When BiGaPTl [Cc, monoclinic] is calculated with DFT-r2SCAN, the mean distance between the thallium site and the 2 closest atoms is 2.662 Å.